Calculated properties

PET-MAD-S 1.6 (machine-learned potential) predicts that SnInSc (Cmcm) (remark: without LO-TO splitting) has a highest zone-center phonon frequency of 225 cm⁻¹.
PBEsol gives InHf3C (Cmcm) (remark: without LO-TO splitting) a highest zone-center phonon frequency of 606 cm⁻¹.